WC gives Fe4Si5Ge3 (space group C2) (remark: doubtful: it includes the strain energy of another functional's geometry) an E_mix (ref. FeGe2 and FeSi2, both P42/mnm) of 15.15 meV per atom.
r2SCAN+rVV10 gives a Sn substitutional on Sb in La3Mn2Sb3O14 (space group R-3m) (1 out of 6) a net spin magnetization integrated over the cell of 19 μB and a maximum spin magnetic moment on a single atom of 4.242 μB.
vdW-DF-cx predicts that CuSiO3 (copper(II) metasilicate) (space group Pmma) (remark: not the ground state) has a maximum spin magnetic moment on a single atom of 0.001 μB.
HSE06 predicts that Ta2Mo5 (space group R-3m) (remark: doubtful: it includes the strain energy of another functional's geometry) has a ΔE_f of -0.17 eV/atom.
PET-OMAD-S (machine-learned potential) predicts that an As substitutional on Sn in SrSn2 (space group P-3m1) (1 out of 18) has an energy of substitution of -0.02 eV.
HSE06 gives a (110)-cut slab of Y3Au2Zn (ca. 13 Å thick) a calculated E_gap of 0.00 eV.
r2SCAN predicts that a (1 0 0)-oriented surface of Zn2InAl2 (space group I4/mmm) (5.9 Å thin film) has a workfunction of 4.41 eV.
PET-OMat-S (machine-learned potential) predicts that a (1 1 0)-oriented surface of TiTaMo2 (space group P4mm) (8.9 Å thin film) has a γ_surf of 2.31 J/m^2.